Computed values

Sb$_{3}$AsTe$_{3}$ [C2/m], neutral vacant Te site (site 1 of 3), 42 atoms per supercell by HSE12s => N(E) within ~0.4 eV of E$_{F}$ 0.174 states/eV per atom
PbAl2ZrO6 [P-3m1], (11-20) surface, 3.4 Å film by r²SCAN+rVV10 => ionization potential (IP) 5.24 eV
Mg3ZnO4 [Cm], (010) surface, 8.2 Å film by r2SCAN => specific surface energy 1.46 J/m²
Zr$_{2}$Pd$_{9}$Cu [P4/mmm], neutral Cu on the Pd site (site 2 of 4), 24 atoms per supercell by HSE12 => N(E) within ~0.4 eV of E$_{F}$ 0.240 states/eV per atom
Yb$_{2}$O$_{2}$S [P-3m1] by M11 => optical transition energy (median) 13.69 eV
Al$_{6}$PAsSb$_{4}$ [P1], Si-on-P substitution, site fraction 1/4 by HSE06 => calculated energy separation between the highest filled and lowest empty states 0.000 eV
YScInAl (110) surface [F-43m], thickness t = 7.5 Å by PBEsol => work function 3.86 eV
Na$_{2}$IrO$_{4}$ (001) surface [C2/m], thickness t = 5.2 Å by r2SCAN => net magnetization 0.14 μB/atom
In$_{3}$GaP$_{3}$Sb [Amm2] by vdW-DF3-opt1 => volume per atom 26.3 A^3/atom
VB [I41/amd] by LDA => N(E) within ~0.4 eV of E$_{F}$ 0.359 states/eV per atom
La$_{3}$Zn$_{2}$ (101) surface [I4/mmm], thickness t = 11.0 Å by LDA (remark: doubtful: it includes the strain energy of another functional's geometry) => specific surface energy 1.09 J/m²
Nb$_{3}$Mo$_{13}$ [Amm2] by r²SCAN+rVV10 => N(E) within ~0.4 eV of E$_{F}$ 0.513 states/eV per atom
2H-CuAlO2 [P63/mmc], Ta substituting for Cu, 25% Ta by r2SCAN (remark: doubtful: differences from other cells or methods may come from unequal k-meshes, smearings or other settings) => maximum local spin moment 0.151 μB
CsMg$_{2}$Zn$_{2}$As$_{3}$ [P-4m2], neutral Cs self-interstitial, 32-atom host supercell, chemical potentials taken from the elemental phases by r2SCAN => formation energy E$_{f}$ 5.77 eV
Co5NiAl6 [P2/m] by r2SCAN => N(E) within ~0.4 eV of E$_{F}$ 0.507 states/eV per atom
Ba$_{4}$P$_{2}$S [I4$_{1}$/amd], neutral vacant Ba site, 28 atoms per supercell by r2SCAN (remark: doubtful: differences from other cells or methods may come from unequal k-meshes, smearings or other settings) => maximum local spin moment 0.547 μB
ZrTaIr$_{2}$ [P4/mmm] by HSE12s => calculated energy band gap 0.00 eV
Hf2S3Se [P-3m1], sheet, 2 layers by r²SCAN+D3(BJ) => conduction band minimum below the vacuum level 5.19 eV
Cu$_{5}$Al$_{2}$Si (100) surface [I4/mmm], thickness t = 7.5 Å by LDA (remark: doubtful: it includes the strain energy of another functional's geometry) => specific surface energy 1.46 J/m²
Pb$_{2}$AuI$_{7}$ (100) surface [P-1], thickness t = 4.3 Å by PBEsol => conduction band minimum below the vacuum level 5.13 eV
Hf5Se7Te3 [Cm], neutral Te interstitial, 30-atom cell, from the pure elements by PET-OMAD-S+D3(BJ) (machine-learned potential) => formation energy E$_{f}$ 2.58 eV
In4GaAl3Sb8 [Cm], Ge substituting for Al (site 3 of 3), 11.1% Ge by r2SCAN => length of lattice vector a 14.88 angstrom, b-axis length 4.522 angstrom, cell length c 15.59 angstrom, average nearest-neighbor distance at the 4-coordinate dopant site 2.724 angstrom, ΔV/V (per-atom volumes) 0.612 %
Ag2CdSnTe4 [I-42m] by BLYP => calculated energy separation between the highest filled and lowest empty states 0.000 eV
delafossite AgInO$_{2}$, Tl-on-In substitution, site fraction 1/7 by HSE06 => ΔE$_{sub}$ 2.72 eV